Computed values

r²SCAN+U gives Ca4CoO5 (calcium cobalt oxide) in R-3m a theoretical density of 3.87 g cm⁻³ and an energy relative to competing phases of 34 meV atom⁻¹.